RbLi2YCl6 [R-3], sheared by +5.4% between the [0001] and [1-100] axes
functional: PET-OMAD-S (machine-learned potential)
remark: without LO-TO splitting
ω_max(Γ): 316 cm^-1

Pd2NiAl3 [P4/mmm]
functional: PBEsol
phonon resistivity ρ_ph perpendicular to c at T = 300 K: 7.844 μΩ-cm
c-axis resistivity due to electron-phonon scattering at 300 K: 9.409 μΩ-cm
electron-phonon coupling strength λ: 0.397
electron MFP at 300 K: 13.77 nm